Task: estimate the LAK on r2SCAN geometries result for a Zn atom (bonded to 4 O at 1.89 to 2.01 Å) in amorphous InGaZnO4 of low density (5.53 g/cm³) (defect-free, quenched sample 4) (remark: such values missed their lab check; a learned potential made the glass).
Answer: ⁶⁷Zn quadrupolar coupling constant C_Q -19.6 MHz